| formula | space group | case | functional | remark | result |
|---|---|---|---|---|---|
| cleavage of the Si–O bond by aqueous HF<sub>2</sub>⁻ in the Si(OH)<sub>3</sub>-OSi(OH)F<sub>2</sub> cluster model of SiO<sub>2</sub> | - | 3 further explicit waters, etchant at 1 mol/L, associative path | PBE0-D3(BJ)/SMD//B3LYP-D4 | this method missed its lab check; the change with temperature is unreliable | log10 of the Eyring rate constant per bond (s⁻¹) at 80 °C and 1 M etchant 6.2 |
| grain boundary diffusion of Te along the Σ5 (310)[001] symmetric tilt grain boundary in fcc Rh | - | - | DFT-r2SCAN | this method missed its lab check | substitutional Te energy relative to the most stable Te site there 0.00 eV; energy of the Te–vacancy complex on Rh sites above the most stable Te configuration there 0.71 eV; Te interstitial(cy) energy relative to the Te ground-state configuration there 1.11 eV |
| otherwise H-covered Si(111) | - | reaction Si3H8(g) → Si2H5* + SiH3* (dissociative adsorption) at two neighbouring top atoms (bare Si and bare Si), 1.15 nm² cell | rev-vdW-DF2//r2SCAN+rVV10 | r2SCAN+rVV10 missed its lab check on barriers; a lower path may exist | barrier height referenced to the adsorbed state 0.59 eV; ΔE<sub>TS</sub> with reactants at infinite separation as reference -0.06 eV; reverse reaction barrier 2.82 eV; overall energy barrier (largest rise from any state to a later one) 0.59 eV |
| clean ruthenium (0001) surface | - | reaction CoCp2 → Co(C5H5)* + C5H5* (dissociative adsorption), 1.01 nm² cell | RPBE//r2SCAN+rVV10 | not checked against measurements | binding energy before reaction (negative if bound) 0.03 eV; reaction energy ΔE, separated reactants → product, at the most favorable site found -1.79 eV |
| bilayer of a-HfO<sub>2</sub> on top of a-SiO<sub>2</sub> | - | Si atom (bonded to 4 O at 1.59 to 1.70 Å; 2.7 Å from the defect's centre; 1.6 Å into the amorphous SiO2 from the interface) at an O vacancy with added 2 H (charge +4; 0.3 Å into the amorphous HfO2 from the interface) in a stack | DFT-HSE06 | one small model of the interface; includes a wider rearrangement of the stack; an unsure alignment; the passivant doesn't stay bonded at the defect | ground-state Si partial charge from intrinsic atomic orbitals 1.79 e |
| gaseous CF3OCH3 | - | name: methyl trifluoromethyl ether | binary-encounter-Bethe (BEB) theory on G0W0 levels//ωB97X-D3(BJ) | this method missed its lab check | maximum total EI cross section 9.12 Å² |
| parallel bilayer of Bi2SeTe2 in AbCaB CaBcA stacking | - | sites lettered from the bottom, anions in capitals | HSE06 on r2SCAN+rVV10 geometries | not checked against measurements | computed band gap 1.0 eV |
| C3≡Si• dangling bond near the SiO<sub>2</sub>/4H-SiC polar-face interfaces, model 3 | - | 0.6 Å into the 4H-SiC from interface 1, the Si face, (0001), of 4H-SiC against SiO2, total charge 0, reaction: Si• + H2 → Si-H + H | RPBE | one path at one site in one model; the same calculation in HSE06 missed its lab check | reaction energy from isolated reactants to isolated products 0.88 eV |
| lone rhenium atom on a free-standing one-layer 1T-TiS<sub>2</sub> membrane with two S vacancies, one in each face and as near each other as possible | - | - | HSE06+rVV10 on r2SCAN+rVV10 geometries | not checked against measurements; the empty opening is metastable; a trap on the path costs more to leave; assumes that the spin changes freely | penetration barrier through the sheet from the landing site 0.96 eV |
| amorphous In-Ga-Zn oxide (In:Ga:Zn = 5:1:6) | - | O atom (neighbours Zn at 2.03 Å (which has 5 O), In at 2.06 Å (5 O), In at 2.14 Å (5 O), In at 2.34 Å (6 O)), defect-free, quenched sample 5 | HSE06 ΔSCF on r2SCAN geometries | not checked against measurements; a learned potential made the glass | O 1s BE shift vs. mean O BE of the defect-free film 0.06 eV |
| α-cristobalite SiO<sub>2</sub>(101) with a single-silanol density of 4.9 nm⁻² | - | reaction O-Si(OEt)3* + H2 → O-SiH(OEt)2* + EtOH (co-reactant's ligand exchange; following O-H* + Si(OEt)4 → O-Si(OEt)3* + EtOH; the grafted Si is bonded to one O of the surface), 1.63 nm² cell | r2SCAN+rVV10 | not checked against measurements | initial-state adsorption energy ΔE<sub>ads</sub> (negative if energetically favourable) -0.06 eV; overall reaction energy ΔE (isolated reactants → isolated products) 1.32 eV; reaction energy from isolated reactants to adsorbed products (before desorption) 0.80 eV; energy of desorption of the volatile reaction product 0.52 eV |
| wurtzite AlN | P63mc | C on N's site, charge +4, Cs symmetry, local vibrational mode: the only one, mainly a stretch of N-C | HSE06 at r2SCAN's lattice | - | ν<sub>harm</sub> 1519 1/cm |
| GaP | - | Si-H pair (Si<sub>Ga</sub>–H<sub>i</sub>), charge 0, atom: Si with 1 H at 1.54 Å and 4 P at 2.28 to 2.61 Å, part of the defect | r2SCAN ΔSCF | such values missed their lab check; one k-point can split like atoms by about 0.3 eV; the frozen core may make Si's shifts 10 to 20% too large | Si 2p core-level shift with respect to Si_Ga in the +1 charge state -0.84 eV; initial-state contribution to the Si 2p core-level shift relative to substitutional Si on the Ga site in charge state +1 -0.87 eV; final-state component of the Si 2p CLS (vs. Si_Ga with q = +1) 0.03 eV |
| Cu<sub>2</sub>Al<sub>3</sub> | P-3m1 | unsupported 1.84-nm-thick nanosheet with (10-10) faces, made, 16 atomic layers, both faces Al-terminated, 300 K, current along [1-210] | PBEsol on rescaled r2SCAN geometries | not checked against measurements | G<sub>ball</sub>/W 14.7 G₀/nm; ballistic electrical conductance divided by cross-section area 0.616 ×10¹⁵ S/m²; (G<sub>bal</sub>/A)/(G<sub>bal</sub>/A)_bulk 1.06; relative conductivity σ/σ<sub>bulk</sub> (constant-τ approximation, same τ for both) 0.838 |
| shorted Pt(111)/w-Al<sub>0.67</sub>Sc<sub>0.33</sub>N(0001)/Pd(111) stack, listed bottom/film/top | - | 8 cation planes thick, ordered alloy with zigzag chains of the rarer cation, fcc Pt and fcc Pd strained to fit the film, abrupt single-domain model, polarized away from the top interface | RPBE on r2SCAN+rVV10 geometries | not checked against measurements | out-of-plane electric field in the film (negative when opposite to the polarization) 0.5 MV/cm |
| HCOO on the (110) surface of molybdenum precovered with 5.3 iodine atoms per nm² | - | 1.12 nm² cell | rev-vdW-DF2 | - | sum of net atomic Bader charges over the adsorbate -0.73 e; change in work function due to adsorption -0.16 eV; upper end of the adsorbate's harmonic vibrational spectrum 2970 1/cm |
| one F atom replacing one O atom in amorphous In-Ga-Zn oxide (In:Ga:Zn atomic ratio 10:1:1) | - | charge +1, as a fluoride ion, with F bonded to In at 2.15 Å, In at 2.26 Å, In at 2.50 Å | DFT-r2SCAN | a learned potential made the glass | highest defect-mode frequency in the harmonic, fixed-host approximation 375 1/cm; AIM charge q(F) of that atom -0.79 e |
| aqueous cleavage of the B-O bond of B(OH)2-OPO(OH)2 (a cluster model of borophosphosilicate glass) by water (helped by H3PO4) | - | 3 further explicit waters, etchant at 1 mol/L, associative path | r2SCAN-D4/SMD//B3LYP-D4 | this method missed its lab check; the change with temperature is unreliable | log10 of the Eyring rate constant per bond (s⁻¹) at 80 °C and 1 M etchant 7.9 |
| an N vacancy near the interface of SiO2 on GaN(1-100) | - | 0.5 Å into the GaN from interface 1, at a site bonded to 3 Ga + 1 Si | TASK | one site in one model; the defect moves or rebonds away from this site; includes a wider rearrangement of the stack; the same calculation in HSE06 missed its lab check | Fermi level position above the GaN VBM where the stable charge state changes between +3 and +1 1.29 eV |
| Ge<sub>4</sub>SeS<sub>3</sub> | P-1 | interstitial Mg, an ordered alloy | r2SCAN+rVV10 | - | r<sub>min</sub>(Mg–S), charge state q = +2 2.39 Å |
| bare MgO(100) | - | ordered monolayer of the alcohol C18H38O (R-OH → RO* + H*, R = octadecyl, H* on a surface anion), 3.79 molecules per nm², 1 per cell | r2SCAN+rVV10 on rev-vdW-DF2 geometries | this kind of calculation missed its lab check; such changes were mostly too negative; protons moved, so the layer isn't quite the equation's product | work function shift relative to the uncoated surface, from the vacuum potential step in the absence of band bending -0.46 eV |
| aqueous cleavage of the Si-N bond of Si(OSi(OH)3)(OH)2-NHSiH3 (a cluster model of nitride with silica on it) by H2F3⁻ | - | 3 further explicit waters, etchant at 1 mol/L, associative path | LC-ωPBE-D3(BJ)/SMD//B3LYP-D4 | this method missed its lab check; ωB97M-V's Si-N barriers are far below those from measured etch rates | ΔG‡ at 25 °C (maximum rise in G from the reactants or any prior minimum) 41.7 kJ mol⁻¹; log10 of the Eyring rate constant per bond (s⁻¹) at 25 °C and 1 M etchant 5.5 |
| aqueous conversion of [Bi(C4H5O6)(H2O)7]²⁺ (square antiprismatic, singlet, ligand bound by 1 carboxyl O, protonated at alcohol O ×2 and carboxyl O) to [Bi(C4H5O6)(H2O)5]²⁺ (pentagonal bipyramidal, singlet, ligand bound by 1 alcohol OH and 1 carboxyl O, protonated at alcohol O, carboxyl O and coordinated alcohol O) | - | balanced by liquid water; ligand, in any protonation state: L-tartrate | LC-ωPBE-D3(BJ)/SMD//B3LYP-D4 with no outer waters | not checked against measurements | ΔG°(25 °C) 0.3 kJ mol⁻¹ |
| amorphous gallium zinc oxide with an atomic Ga:Zn ratio of 2:1 | - | Ga atom (neighbours O at 1.83, 1.85, 1.87 and 1.88 Å; nearest metal Ga at 2.87 Å; 3.97 Å from the defect) at interstitial H (charge +1; as a hydroxyl; nearest metals Ga at 2.3 Å, Ga at 2.4 Å, Ga at 2.6 Å, Zn at 2.6 Å and Zn at 3.0 Å) | DFT-r2SCAN | such values missed their lab check; a learned potential made the glass | quadrupole interaction constant C_Q of the ⁷¹Ga nucleus -6.7 MHz; quadrupolar asymmetry parameter η<sub>Q</sub> 0.36 |
| amorphous In-Zn oxide (In:Zn = 1:3) | - | Zn atom (neighbours O at 1.87, 1.87 and 1.90 Å; nearest metal Zn at 2.74 Å; 3.6 Å from the defect) at interstitial H (charge +1; as a hydroxyl; nearest metals Zn at 2.4 Å, Zn at 2.5 Å, In at 2.6 Å, In at 2.9 Å and Zn at 2.9 Å) | LAK ΔSCF on r2SCAN geometries | not checked against measurements; a learned potential made the glass; includes a lasting rearrangement of the glass; without the cell's charged background, about 0.2 eV higher per unit of positive charge | Zn 2p BE shift vs. mean Zn BE of the defect-free film 0.47 eV |
| MgZn3Se4 | P-43m | Si on Se's site, an ordered alloy | r2SCAN with HSE06 band edges | the host's gap may be too narrow | acceptor level (-1/0) above E<sub>v</sub> 1.35 eV; acceptor level (-1/0) below E<sub>c</sub> 1.28 eV |
| substrate-free Hf<sub>0.5</sub>Zr<sub>0.5</sub>O<sub>2</sub> film with a thickness of 8 cation layers, cut parallel to the (101) plane of the polar Pca21 crystal | - | polar axis c, Hf and Zr in alternate planes, at +1.5% biaxial strain, with 1 × (OH⁻ added on the positive face and H⁺ added on the negative face) per 38 Å² cell | one-shot HSE06 on r2SCAN+rVV10 orbitals and geometries | this method missed its lab check; sensitive to the arrangement of H; the k-mesh can miss a band edge | IP (bulk VBM, P⁺ surface) 8.18 eV; E<sub>vac</sub> − E<sub>VBM</sub>(bulk) at the negative polar surface 6.65 eV |
| Ge(100)-(2×1), with one OH and one H on each dimer, and every OH on the same side of the row | - | Si atom (in SiH2; bonded to 2 H, and to O and Ge of the surface) of reacted Si2H6 (split into H3OSi (with OH from the slab, on Ge) and H4Si (with no bond to the surface)), coverage 0.78 per nm² | PBEsol ΔSCF on r2SCAN+rVV10 geometries | not checked against measurements; other products may be lower | Si 2p3/2 core-level shift (CLS) from the line of Si with bonds to 3 H and to Si in gas-phase Si<sub>2</sub>H<sub>6</sub> -1.09 eV |
| fourth first-order saddle point for rupture of the Si-Ge bond of the SiH<sub>2</sub>(GeH<sub>3</sub>)-GeH<sub>3</sub> cluster (a model of SiGe) by F⁻ in aqueous solution | - | 6 further explicit waters, etchant at 1 mol/L, associative path; at this point: H transfer | ωB97M-V/SMD//B3LYP-D4 | - | IAO net charge q(Si) of the central atom 0.92 e; IAO atomic charge on the departing Ge atom -0.13 e |
| CuBe | Pm-3m | in tension along [111], other stresses relaxed | DFT-r2SCAN | this method missed its lab check; in r2SCAN an instability sets in before the peak | tensile σ<sub>ideal</sub> (first true-stress peak) 28.3 GPa; theoretical strength as a fraction of the modulus of elasticity E 0.088 |
| oxygen vacancy near the GeO<sub>2</sub>/Ge(001) interface | - | 0.6 Å into the amorphous GeO2 from interface 1, total charge 0, reaction: among the atoms of Ge-Ge + NH3, a step that breaks N-H and forms Ge-H | HISS | one path at one site in one model; a more direct path may be much lower; an end point may not be fully relaxed; not checked against measurements | E<sub>TS</sub> − E(site⁰) − E(NH<sub>3</sub>, gas) 0.04 eV |
| an intermediate of the gas-phase oxidative addition PtCl2(CO) + GeH4 → PtH(GeH3)Cl2(CO) | - | singlet, with both the old and the new bonds | PBE0-D3(BJ)//ωB97X-D3(BJ) | not checked against measurements | H(298 K) − ΣH(free reactants, 298 K) -93.7 kJ mol⁻¹ |